First-principles data

At the r2SCAN+D3(BJ) level, InAlTe₃ (space group P2₁/m) shows an atomic volume of 34.9 Å3/atom. At the BLYP level, CoAgTe₄ (space group P2/m) (pressurized to 1 GPa) shows an electronic DOS in a window of about ±0.2 eV centered on the Fermi energy of 0.600 states/eV per atom. At the DFT (PBEsol) level, TiCr₂Mn (space group F4̄3m) shows an atomic volume of 11.8 Å3/atom. According to PET-OMAD-S (machine-learned potential), Pb₃SnS₄ (space group R3̄m) has an atomic volume of 25.2 Å3/atom. At the DFT (r2SCAN) level, BaCu₂SiS₄ (space group I4̄2m) shows a mass per unit volume of 4.203 g cm⁻³, a ⟨d_NN⟩ of 2.320 Å, a unit cell dimension a of 6.300 Å, a unit cell dimension c of 8.376 Å and a mean distance between the barium site and the 4 closest atoms of 3.052 Å. At the DFT (PBEsol) level, BaSrBi₂O₂Te₃ (space group Cm) (remark: doubtful) shows a relative permittivity ε_r (electronic contribution, averaged over directions) of 12.69 and a n_∞ (orientational average) of 3.562. At the hybrid DFT (HSE06) level, NaZr2SbTe2 (space group R-3m) shows an electronic DOS in a window of about ±0.2 eV centered on the Fermi energy of 0.294 states/eV per atom. According to HSE06+D3, C2F4 (space group P21/c) (at 1 GPa) has a distance from F to its farthest first-shell neighbor of 1.317 Å and a ΔV/V of -7.836 %.